Computed values

* Sr₂AgAu₃ (Cm, #8): r2SCAN worst-axis ρ_0λ 28.1 ×10⁻¹⁶ Ω m²
* Ba2SrZn2Ga2 (R-3m): r²SCAN+rVV10 Ba 5d projected DOS at the Fermi level (states/eV per Ba atom) 0.59, Sr 4d projected DOS at the Fermi level (states/eV per Sr atom) 0.43, Zn 3d projected DOS at the Fermi level (states/eV per Zn atom) 0.012, Ga 4s projected DOS at the Fermi level (states/eV per Ga atom) 0.015, Ga 4p projected DOS at the Fermi level (states/eV per Ga atom) 0.74
* Ba₂In₇Sn (P4̄m2, #115): r2SCAN average net Bader charge per Ba atom 1.29 e, average net Bader charge per In atom -0.30 e, average net Bader charge per Sn atom -0.46 e
* Y4Cu2AuSb8 (I-42m): r2SCAN yttrium 4d occupation number per atom 2.2, barycentre of the filled part of the Y 4d band referenced to the Fermi energy -2.74 eV, copper 3d occupation number per atom 9.8, barycentre of the filled part of the Cu 3d band referenced to the Fermi energy -3.18 eV, gold 5d occupation number per atom 9.6, barycentre of the filled part of the Au 5d band referenced to the Fermi energy -5.33 eV
* NiAgAu₂ (P4/mmm, #123): r2SCAN DOS at the Fermi level 0.29 per eV per atom
* α-potassium carbonate: r2SCAN E_form -1.90 eV per atom [experiment: K2CO3 (P21/c): formation enthalpy -1151 kJ/mol (298 K)]
* SrLa2Ta2N6 (I4/mmm): r2SCAN lanthanum 5d occupation number per atom 1.3, mean energy of the filled lanthanum 5d states measured from the valence band edge -3.13 eV, lanthanum 4f occupation number per atom 0.2, mean energy of the filled lanthanum 4f states measured from the valence band edge -2.29 eV, tantalum 5d occupation number per atom 2.7, mean energy of the filled tantalum 5d states measured from the valence band edge -3.93 eV
* SrTi(BO₃)₂ (R3̄, #148): r2SCAN shear modulus of elasticity 54.2 GPa, E-modulus 141 GPa, lateral contraction ratio ν 0.30, crystallographic density D_x 3.73 g/cm3, incompressibility K 108 GPa, universal anisotropic index 2.8